Simulation summary

Crystal; Symmetry; System; Theory; Result
MgSn; No. 221; -; hybrid DFT (HSE06); computed energy band gap 0.00 eV
ordered Cd₀.₂₅Hg₀.₂₅Zn₀.₅Se; No. 6; -; DFT-PBEsol; "unit cell dimension a 5.873 Å; lattice parameter b 4.134 Å; c-axis lattice parameter 8.334 Å; theoretical density 6.235 g/cm3; ⟨dNN⟩ 2.488 Å; cell angle beta (conventional cell) 90.06 °"
WCr₂PtC; No. 123; -; DFT (r2SCAN); "isotropic aggregate VS 3.292 km s⁻¹; θD from the mean sound velocity 466.1 K"
TaW₂S₄Se₂; No. 156; +2.25% biaxial strain in the (0001) plane; r2SCAN+D3(BJ); V/N 20.6 Å³ per atom